Calculated properties

When B2NP in Pmn21 is calculated with PET-MAD-S 1.6 (machine-learned potential), the lowest zone-center optical phonon frequency (negative if imaginary) is 260.1 cm⁻¹.
We ran MACE-MPA-0 (machine-learned potential) on Cu2SiSeTe2 in Cmc21 and found that its lowest zone-center optical phonon frequency (negative if imaginary) is 42.04 cm⁻¹.
When Ba3Ag7In2 intermetallic in R-3m is calculated with PET-OMat-S (machine-learned potential), the lowest zone-center optical phonon frequency (negative if imaginary) is 34.03 cm⁻¹.
When Ti4MoIr5 in P4/mmm is calculated with PET-OMAD-S (machine-learned potential), the lowest zone-center optical phonon frequency (negative if imaginary) is 39.28 cm⁻¹.
We ran SevenNet-l3i5 (machine-learned potential) on YNi4Ga2Al intermetallic in R-3m and found that its lowest zone-center optical phonon frequency (negative if imaginary) is 81.13 cm⁻¹.
We ran PBEsol on VCs2Cl4Br2 in I4/mmm and found that its lowest zone-center optical phonon frequency (negative if imaginary) is 41.46 cm⁻¹.
We ran PET-MAD-S 1.6 (machine-learned potential) on Y3Rh2In intermetallic in P4/mmm and found that its lowest zone-center optical phonon frequency (negative if imaginary) is 54.69 cm⁻¹.
We ran MACE-MPA-0 (machine-learned potential) on Y2ScCu3 intermetallic in P4/mmm and found that its lowest zone-center optical phonon frequency (negative if imaginary) is 72.97 cm⁻¹.
When Zr8N2O in C2/m is calculated with PBEsol, the lowest zone-center optical phonon frequency (negative if imaginary) is 30.80 cm⁻¹.
We ran PBEsol on RhNi3 intermetallic in I4/mmm and found that its lowest zone-center optical phonon frequency (negative if imaginary) is 188.1 cm⁻¹.
When Nb4GeSe8 in F-43m is calculated with PET-OMat-S (machine-learned potential), the lowest zone-center optical phonon frequency (negative if imaginary) is 32.29 cm⁻¹.
We ran PBEsol on titanium iridium silicide (Ti2IrSi2) in P4/mbm and found that its lowest zone-center optical phonon frequency (negative if imaginary) is 82.57 cm⁻¹.